DFT results

At the r2SCAN shifted to the HSE06 gap level, F8Hg2RbY (C2/m, no. 12) shows a direct absorption edge (α = 1 μm⁻¹) of 5.03 eV, a calculated absorption threshold measured from the band-gap energy of 0.58 eV, a direct absorption edge (α = 10 μm⁻¹) of 5.67 eV, an α_dir(589 nm) of 0.00 per μm and a limiting efficiency of a 0.5-micrometre-thick solar cell based on the direct absorption spectrum of 0.0 %.

According to r2SCAN shifted to the HSE06 gap+SOC, TlAlBr4 (P2/c) has a direct absorption edge (α = 1 μm⁻¹) of 4.64 eV, a calculated absorption threshold measured from the band-gap energy of 0.07 eV, a direct absorption edge (α = 10 μm⁻¹) of 4.86 eV, an α_dir(589 nm) of 0.00 per μm and a limiting efficiency of a 0.5-micrometre-thick solar cell based on the direct absorption spectrum of 0.0 %.

According to r2SCAN+rVV10 shifted to the HSE06 gap, ErISe (Pmmn, no. 59) (remark: 4f levels left out) has a direct absorption edge (α = 1 μm⁻¹) of 3.59 eV, a calculated absorption threshold measured from the band-gap energy of 0.60 eV, a direct absorption edge (α = 10 μm⁻¹) of 3.75 eV, an α_dir(589 nm) of 0.00 per μm and a limiting efficiency of a 0.5-micrometre-thick solar cell based on the direct absorption spectrum of 1.0 %.

At the r2SCAN+U shifted to the HSE06 gap level, As2CaO8V (C2/m, no. 12) shows a direct absorption edge (α = 1 μm⁻¹) of 3.33 eV, a calculated absorption threshold measured from the band-gap energy of 0.17 eV, a direct absorption edge (α = 10 μm⁻¹) of 4.37 eV, an α_dir(589 nm) of 0.00 per μm and a limiting efficiency of a 0.5-micrometre-thick solar cell based on the direct absorption spectrum of 1.3 %.